First-principles data

formula, symmetry, case, functional, density of states within about 0.2 eV of the Fermi level [states/eV per atom], mean Fermi velocity [10⁵ m/s], spin polarisation near the Fermi level [%], largest spin moment on one atom [μB], "mean in-plane stress, positive in tension [GPa]"
Co2Pd, Immm, +1.5% biaxial strain in the (001) plane, DFT (PBEsol), 1.143, 2.857, -76.16, 1.773, 5.108